First-principles data

* Sc2TiRu3 (space group #123): DFT (r2SCAN) unscreened plasma energy of free electrons 6.33 eV, least unscreened plasma energy over polarisations 6.10 eV, lowest plasmon 11.15 eV, sunlight absorbed by an opaque piece 42 %, daylight through a 10 nm film 21 %, width of hyperbolic range 0.00 eV
* Y2Cu3AgAl4 (space group #115): DFT (r2SCAN) permittivity at 633 nm (ε1) -8.2, permittivity at 633 nm (ε2) 8.2
* Rh2TaGe (space group #139): DFT (r2SCAN) formation energy -0.55 eV/atom
* ZrNiH (space group #63): DFT (r2SCAN) elastic constant (C44) 75.2 GPa, elastic constant (C55) 76.5 GPa, elastic constant (C66) 13.2 GPa